DFT results

When monoclinic Cu₂HgCdMg₄Se₈ (Pm) is calculated with r2SCAN, the volumetric mass density is 4.788 g/cm³, the mean nearest-neighbour (NN) spacing is 2.518 Å, the cell length a is 7.177 Å, the b lattice parameter is 4.157 Å, the lattice parameter c is 13.81 Å and the ∠(a, c) of the conventional cell is 100.1 °.